First-principles data

With HSE06, we obtain for a neutral Ta-on-Ni antisite (12-fold site) in TaNi7As2 [I4/mmm] (50-atom cell, from the pure elements) (remark: doubtful: it includes the strain energy of another functional's geometry) an E_f of 0.96 eV.

With r2SCAN+rVV10, we obtain for a neutral Fe vacancy in CoFe [P-6m2] (36-atom cell, Co-rich) (remark: doubtful: it includes the strain energy of another functional's geometry) an E_f of 1.54 eV.